Within DFT (PBE), a (010)-oriented GaAl$_{2}$P$_{2}$As surface (Imm2, no. 44) (film thickness 17.8 Å) is found to have a surface energy of 0.92 J/m².
Within DFT (PBEsol), the (311) surface of antifluorite Mg2Ge (Fm-3m) (13.4 Å film) is found to have a surface energy of 1.22 J/m².
Within PET-OMAD-S (machine-learned potential), a (11-20)-oriented MoIr surface (P-6m2, no. 187) (film thickness 4.1 Å) is found to have a surface energy of 3.03 J/m².
a (100)-oriented SrCu$_{2}$Sb$_{2}$ surface (P4/nmm, no. 129) (film thickness 9.0 Å) was studied in r2SCAN meta-GGA, where its surface energy equals 0.66 J/m².
a (010)-oriented NiAgAl$_{2}$ surface (C2/m, no. 12) (film thickness 7.1 Å) was studied in DFT (PBE), where its surface energy equals 1.26 J/m².
a (100)-oriented RuNiGe$_{2}$ surface (P2$_{1}$, no. 4) (film thickness 4.8 Å) was studied in DFT (PBE), where its surface energy equals 1.32 J/m².
The (11-20) surface of 9R Li (R-3m) (4.6 Å film) was studied in vdW-DF-cx, where its surface energy equals 0.58 J/m².
a (11-20)-oriented In$_{3}$AsSb$_{2}$ surface (P3m1, no. 156) (film thickness 9.0 Å) was studied in SevenNet-l3i5 (machine-learned potential), where its surface energy equals 0.29 J/m².
Within DFT-LDA, a (11-20)-oriented TiNbAlC surface (P-6m2, no. 187) (film thickness 7.7 Å) (remark: doubtful: it includes the strain energy of another functional's geometry) is found to have a surface energy of 2.99 J/m².
The (110) surface of Heusler LiPd2Ga (Fm-3m) (8.4 Å film) was studied in PET-MAD-S 1.6 (machine-learned potential), where its surface energy equals 1.15 J/m².
Within DFT (PBEsol), a (100)-oriented NaLiC$_{2}$ surface (Imm2, no. 44) (film thickness 4.1 Å) (remark: doubtful: it includes the strain energy of another functional's geometry) is found to have a surface energy of 0.28 J/m².
Within SevenNet-0+D3(BJ) (machine-learned potential), a (010)-oriented ScAl$_{5}$N$_{6}$ surface (C2/m, no. 12) (film thickness 4.4 Å) is found to have a surface energy of 4.16 J/m².
a (10-10)-oriented wurtzite ZnO surface (film thickness 11.4 Å) was studied in Tersoff (force field), where its surface energy equals 0.59 J/m².
Within DFT (PBEsol), the (10-10) surface of TiReSi (P-62m) (7.8 Å film) is found to have a surface energy of 2.99 J/m².
The (11-20) surface of InAlN2 (P3m1) (8.3 Å film) was studied in SevenNet-l3i5 (machine-learned potential), where its surface energy equals 1.20 J/m².
Within PBE+D3, the (11-20) surface of GeSi2C2Sn (P3m1) (3.5 Å film) is found to have a surface energy of 0.80 J/m².
a (001)-oriented monoclinic CoSb$_{2}$ surface (P2$_{1}$/c, no. 14) (film thickness 8.6 Å) was studied in DFT (PBEsol), where its surface energy equals 1.00 J/m².
The (101) surface of MnSi2 (I4/mcm) (7.2 Å film) was studied in DFT (PBE) (remark: doubtful), where its surface energy equals 1.67 J/m².
a (110)-oriented InGaSe$_{2}$ surface (P4/mmm, no. 123) (film thickness 11.5 Å) was studied in PET-MAD-S 1.6 (machine-learned potential), where its surface energy equals 0.26 J/m².
a (100)-oriented Ta$_{4}$NbC$_{5}$ surface (C2/m, no. 12) (film thickness 9.1 Å) was studied in vdW-DF-C09 (remark: doubtful: it includes the strain energy of another functional's geometry), where its surface energy equals 3.97 J/m².
Within DFT (PBEsol), a (100)-oriented FeAlF$_{5}$ surface (Immm, no. 71) (film thickness 9.0 Å) is found to have a surface energy of 0.70 J/m².
a (110)-oriented SnS$_{2}$ surface (Pa-3, no. 205) (film thickness 4.5 Å) was studied in SevenNet-0+D3(BJ) (machine-learned potential), where its surface energy equals 0.18 J/m².
Experiment gives SiO2 (amorphous) a mean surface energy of 0.27 J/m² (surface enthalpy). A (001) slab of low cristobalite (SiO$_{2}$) (film thickness 8.9 Å) was studied in DFT (PBE), where its surface energy equals 1.89 J/m².
In experiments on TiO2 (rutile, P42/mnm), the mean surface energy is 2.2 J/m² (calorimetry). a (100)-oriented rutile TiO$_{2}$ surface (film thickness 4.6 Å) was studied in DFT (PBE) (remark: doubtful: it includes the strain energy of another functional's geometry), where its surface energy equals 0.57 J/m².
Within PET-MAD-S 1.6 (machine-learned potential), the (100) surface of HfO2 (Pca21) (5.3 Å film) is found to have a surface energy of 1.41 J/m².
a (100)-oriented trirutile ZnSb$_{2}$O$_{6}$ surface (film thickness 4.7 Å) was studied in PET-OMAD-S (machine-learned potential), where its surface energy equals 1.12 J/m².
a (0001)-oriented α-quartz GeO$_{2}$ surface (film thickness 5.7 Å) was studied in PET-OMat-S (machine-learned potential), where its surface energy equals 1.54 J/m².
Within MACE-MPA-0 (machine-learned potential), a (010)-oriented PtNiGe$_{2}$ surface (P2$_{1}$/m, no. 11) (film thickness 5.4 Å) is found to have a surface energy of 1.15 J/m².
Within r2SCAN meta-GGA, the (11-20) surface of Pb4S2SeTe (R3m) (6.6 Å film) (remark: doubtful: it includes the strain energy of another functional's geometry) is found to have a surface energy of 0.45 J/m².
a (001)-oriented TiGeSi surface (C2/c, no. 15) (film thickness 6.5 Å) was studied in PET-OMAD-S (machine-learned potential), where its surface energy equals 1.83 J/m².
Within SevenNet-0 (machine-learned potential), a (010)-oriented Ta$_{2}$VC$_{3}$ surface (C2/c, no. 15) (film thickness 4.6 Å) is found to have a surface energy of 2.94 J/m².
In experiments on Fe (phase not stated), the mean surface energy is 2 J/m² (high temperature, creep of wires). Within DFT-LDA, the (0001) surface of hcp Fe (P63/mmc) (9.5 Å film) (remark: doubtful) is found to have a surface energy of 3.58 J/m².